Calculated properties

HfZrO4 [Pc], C on O's site next to Y on Hf's site, an ordered alloy, in its lowest form at each charge | HSE06 (remark: not checked against measurements) | Ω_rel for q = +1 with EF at the valence-band maximum 11.1 Å^3 | relaxation volume (charge state +1, electron reservoir at the CBM) 12.9 Å^3 | dE_f/dε_∥ ((001) biaxial strain, tension positive, charge state +1, EF = E_VBM) -251 meV/% | dE_f/dε (uniaxial stress ∥ [100], tensile ε > 0, q = +1, EF = E_VBM) -25 meV/%
α-quartz SiO2(10-10) with 7.6 vicinal silanols per nm², ordered monolayer of the silanetriol C12H28O3Si (O-H* + R-Si(OH)3 → O-Si(OH)2R* + H2O, R = dodecyl), 3.82 molecules per nm², 1 per cell | r2SCAN+rVV10 on rev-vdW-DF2 geometries (remark: this kind of calculation missed its lab check; such changes were mostly too negative; the silanes aren't cross-linked) | work function shift ΔΦ on coating (vacuum-level step, excluding band bending) -0.18 eV
unpassivated In₀.₅Ga₀.₅As(110) surface, etch step *AsH + HF(g) → F (on 1 Ga) + *AsH-H (HF splitting its H-F bond; once the site has reacted with 1 HF), 1.46 nm² surface cell | r2SCAN+rVV10 (remark: not checked against measurements; other bonds change too; the alloy is an ordered stand-in) | energy of the same dissociation from the separated reactants to its lowest product found, which may be bonded otherwise than in the equation -0.74 eV
Si-terminated C49-TiSi₂(021) with subsurface interstitial N, axes a < c < b, the most weakly bound atom of an adsorbed layer of 4.9 N atoms/nm² (4 per cell), with the others left on the surface, most stable site 2.37 to 4.73 Å deep | r2SCAN+rVV10 on rescaled rev-vdW-DF2 geometries (remark: the same calculation in rev-vdW-DF2 missed its lab check on pure metals; the real surface would probably be partly covered by its own adatoms) | relative energy vs. surface N 2.16 eV
tellurium-doped Si₃Ge (P-4m2) containing 3.8×10²⁰ cm⁻³ of substitutional Te_Ge (3.12% of that sublattice), atomically ordered alloy, neutral dopants on a regular lattice, r2SCAN cell of the dopant-free crystal, SOC off | HSE06 on r2SCAN geometries (remark: not checked against measurements; the mass is rough, as the band is strongly mixed) | band velocity renormalization v/v_undoped at the Fermi surface (corrected for Brillouin-zone folding) 0.98
the gas-phase protolysis WF5I + HI → WF4I2 + HF | ωB97M-V//ωB97X-D3(BJ) | ratio of the Eckart tunneling-corrected to the uncorrected rate constant for the highest TS at 100 °C 1.5 | ratio of the Eckart tunneling-corrected to the uncorrected rate constant for the highest TS at 200 °C 1.3 | ratio of the Eckart tunneling-corrected to the uncorrected rate constant for the highest TS at 300 °C 1.2 | ratio of the Eckart tunneling-corrected to the uncorrected rate constant for the highest TS at 400 °C 1.1
clean Ru(0001), C atom (bonded to 3 H and C; one of 8 alike) of intact adsorbed Hf(NEt2)4, θ = 0.63 nm⁻² | r2SCAN on r2SCAN+rVV10 geometries | Bader effective charge of carbon in the ground state -0.02 e | Bader charge on core-ionised C, counting the hole's positive charge -1.13 e | Bader electron gain ΔN of the adsorbate in response to core ionization (overestimates the transferred charge) 0.54 | spread of initial-state C 1s binding-energy shifts over like sites (maximum minus minimum) 0.37 eV
OH on AlN(10-10) with every surface Al bonded to one F and every surface N bonded to one H, coverage 1.08 × 10¹⁴ cm⁻², molecular state | r2SCAN+rVV10 (remark: a bond of the surface opens) | deformation energy of the surface 5.57 eV | adsorbate strain energy (distortion/interaction analysis) 0.01 eV | interaction term of the adsorption energy, with adsorbate and surface in their deformed geometries -6.45 eV | E_ads,nl (nonlocal dispersion part of the adsorption energy) -0.12 eV | zero-point energy change upon adsorption (ΔZPE) 0.17 eV | harmonic wavenumber of the highest-frequency adsorbate mode 3857 cm⁻¹
Os_1 on Rh(111) | transition-state theory on r2SCAN+rVV10 with PBEsol's prefactor (remark: this method missed its lab check on barriers; functionals disagree on its spin; the slab's magnetism may be an artefact) | jump rate per path along the easiest diffusion direction at 25 °C 3.8e+08 s⁻¹ | jump rate per path along the easiest diffusion direction at 100 °C 2.3e+09 s⁻¹ | jump rate per path along the easiest diffusion direction at 250 °C 1.8e+10 s⁻¹ | jump rate per path along the easiest diffusion direction at 400 °C 5.8e+10 s⁻¹
Mo3Si [Pm-3n], Re migration by the interstitial mechanism | PBEsol on r2SCAN geometries (remark: not checked against measurements) | migration barrier in all three dimensions 1.59 eV | transition-state solution energy of Re, highest saddle, vs. elemental bulk Re 8.89 eV | energy of the true interstitial relative to the lowest-energy configuration, in which it occupies a host site 0.46 eV | activation energy for migration as a true interstitial, with no stop on a host atom's site 1.14 eV
gaseous Te(NHMe)(NEtMe)⁺, doublet, cation of: (ethylmethylamido)(methylamido)tellurium | ωB97X-D3(BJ) (remark: the ion is at best metastable) | zero-point energy 4.503 eV
(001)-oriented polar orthorhombic ZrO₂ (space group Pca2_1) between short-circuited (110)-oriented tungsten electrodes, 8 cation planes thick, bcc W strained to fit the film, abrupt single-domain model, polarization counted from cubic fluorite, polarized from bottom to top, with one O moved from the film's outermost layer into the electrode at the bottom interface, one per 80 Å², neutral cell, planes counted from the interface that the polarization points away from | r2SCAN+rVV10 (remark: not checked against measurements) | polar cation–anion off-centring along the film normal in cation layer 2 0.28 Å | polar cation–anion off-centring along the film normal in cation layer 3 0.30 Å | polar cation–anion off-centring along the film normal in cation layer 4 0.30 Å | polar cation–anion off-centring along the film normal in cation layer 5 0.31 Å | polar cation–anion off-centring along the film normal in cation layer 6 0.31 Å | polar cation–anion off-centring along the film normal in cation layer 7 0.31 Å
bare 4H-SiC(11-20), Cl atom (bonded to Si of the surface) of reacted SiCl4 (split into Cl3Si (on C and Si) and Cl (on Si)), coverage 0.93 per nm² | r2SCAN+rVV10 (remark: other products may be lower) | adsorbate–surface Cl–Si bond length 2.07 Å | height relative to the topmost heavy atom of the surface before adsorption 1.8 Å
interstitial Al at the Σ5 (210)[001] symmetric tilt grain boundary in rock-salt TiN, energetically preferred interstitial position, 0.80 nm² of boundary area per solute atom | r2SCAN (remark: not checked against measurements) | energy of the segregated solute minus that of the solute at an interstitial site in bulk TiN -7.36 eV
Ta(CH₃)₂ adsorbed on an aluminum-terminated Al₃Ta(110) slab precovered with 17.9 tantalum atoms per nm², surface cell area 1.4 nm² | rev-vdW-DF2 (remark: the surface itself rearranges; the layer rearranges into a lower form than its reference; an adsorbed state may be short-lived) | minimum Ta(ads)-Ta(surf) bond distance 2.66 Å | minimum adsorbate–surface C–Ta distance 2.31 Å | longest Ta-C bond length in the adsorbate 2.39 Å | longest C-H bond length in the adsorbate 1.12 Å
amorphous In-Ga oxide (In:Ga = 3:1), O atom (neighbours Ga at 1.85 Å (which has 5 O), In at 2.11 Å (6 O), In at 2.21 Å (7 O), In at 2.26 Å (5 O)), defect-free, quenched sample 8, 1 eV broadening, energy scale calibrated to ZnO's measured peak | r2SCAN with half a core hole (remark: not checked against measurements; a learned potential made the glass) | peak absorption cross section at the oxygen K edge (1st peak out of 3) 0.94 Mb | maximum cross-section σ_max of O K-edge absorption peak 2 of 3 1.04 Mb | σ_abs at the 3rd of 3 O K-edge peaks 0.89 Mb
gaseous ScHEt2, name: diethylhydridoscandium | binary-encounter-Bethe (BEB) theory on G0W0 levels//ωB97X-D3(BJ) (remark: not checked against measurements) | total electron impact ionisation cross-section at 10 eV 0.616 Å² | total electron impact ionisation cross-section at 12 eV 1.72 Å² | total electron impact ionisation cross-section at 15 eV 3.74 Å² | total electron impact ionisation cross-section at 20 eV 7.66 Å² | total electron impact ionisation cross-section at 30 eV 12.9 Å² | total electron impact ionisation cross-section at 50 eV 16.8 Å²
CH₃Cl_ads → CH₃_ads + Cl_ads on aluminum-terminated Ni₂Al₃(10-11) | r2SCAN+rVV10//rev-vdW-DF2 (remark: not checked against measurements) | ΔEr (each adsorbed species calculated separately) -2.82 eV
a-In-Ga-O (cation ratio In:Ga = 1:5), O atom (bonded to 3 Ga; 3.23 Å from the defect) at interstitial H (charge -1; as a hydroxyl; nearest metals In at 2.5 Å, Ga at 2.6 Å, Ga at 2.6 Å, In at 3.0 Å and Ga at 3.2 Å) | HSE06 on r2SCAN geometries (remark: such values missed their lab check; a learned potential made the glass; metals trap two of the electrons, and in HSE06 such forms are almost never as stable as charge +1) | ¹⁷O quadrupole coupling constant (C_Q) 5.96 MHz
monoclinic ZrO2 [P21/c], N on O's site next to N on O's site, charge +2, spin 1, on the O site with 3 Zr at a mean 2.09 Å and the O site with 3 Zr at a mean 2.09 Å, about C1 symmetry, nucleus: N with 1 N at 1.26 Å and 2 Zr at 2.23 to 2.28 Å, part of the defect and with the most spin | PBEsol on HSE06 geometries (remark: the ground state is unsure; the sign means little, as η is near 1) | ¹⁴N quadrupole coupling constant e²qQ/h 0.55 MHz
substitutional titanium on an ruthenium site in a-Ru₄₆W₂₈N₂₆, sample mean, one value per site | r2SCAN (remark: a learned potential made the glass) | Bader charge of Ti 1.52 e | volume assigned to titanium by Bader partitioning of the charge density 8.9 Å^3 | Ti magnetic moment 0 Bohr magnetons | shortest Ti–X distance (X = any atom) 1.97 Å
h-BN [#194], Al_B-Be_B pair, at the measured lattice, charge -1, atom: Be with 3 N at 1.55 to 1.62 Å, part of the defect | r2SCAN ΔSCF (remark: such values missed their lab check, which had only other elements) | Be 1s core-level shift with respect to Be_B in the -1 charge state 1.04 eV
CH₃CHC* on Al/Cu-terminated θ-CuAl₂(101) | RPBE//rev-vdW-DF2 (remark: the same calculation in rev-vdW-DF2 missed its lab check) | formation energy referenced to gas-phase CH₄ and H₂ 4.03 eV
polar Pca2₁ phase of ZrO₂ with 6.25 cat.% La and 6.25 cat.% Nb, 0% biaxial strain relative to the polar phase's (001) plane, lowest-energy orientation for this phase, one Zr₂₈La₂Nb₂O₆₄ SQS cell | PBEsol (remark: not checked against measurements) | shortest axis of the pseudocubic unit cell 5.086 Å | intermediate pseudocubic lattice parameter 5.105 Å | maximum pseudocubic lattice parameter 5.278 Å